Computed values

With PBE+D3(BJ), we obtain for monoclinic InSe (+1.5% uniaxial strain along [010]) a calculated smallest direct gap of 0.918 eV. In the lab, unstrained InSe (rhombohedral, R3m) shows a smallest direct gap of 1.35 eV.